Calculated properties

- Zr₂Zn₂C [No. 166]: r2SCAN meta-GGA reflectance at a wavelength of 450 nm 56 %, reflectance at a wavelength of 550 nm 60 %, reflectance at a wavelength of 633 nm 64 %, reflectance at a wavelength of 650 nm 64 %
- La2MgCu [P4/mmm]: r2SCAN meta-GGA reflectance at a wavelength of 450 nm 60 %, reflectance at a wavelength of 550 nm 57 %, reflectance at a wavelength of 633 nm 60 %, reflectance at a wavelength of 650 nm 60 %